{"formula": "TaMoC2", "sg": "P-6", "xc": "SOGGA", "energy of formation [eV/atom]": 0.00}
{"formula": "InB2NSb2", "sg": "Cm", "xc": "DFT (PBEsol)", "energy of formation [eV/atom]": 0.18}
{"formula": "Na3InCl6", "sg": "R-3", "xc": "DFT (PBEsol)", "energy of formation [eV/atom]": -1.58}
{"formula": "TaSi2C3", "sg": "Imm2", "xc": "rSCAN", "remark": "doubtful: it includes the strain energy of another functional's geometry", "energy of formation [eV/atom]": -0.01}